Simulation summary

Compound & Case & Functional & Remark & Quadrupole coupling C_Q of ⁶⁷Zn [MHz] \\
\hline
amorphous Ga-Zn-O with Ga:Zn = 1:5 & Zn atom (bonded to 5 O; 3.52 Å from the defect) at interstitial H (charge +1; as a hydroxyl; nearest metals Zn at 2.4 Å, Zn at 2.5 Å, Zn at 2.6 Å, Zn at 2.8 Å and Zn at 2.8 Å) & HSE06 on r²SCAN geometries & such values missed their lab check; a learned potential made the glass & -12.1 \\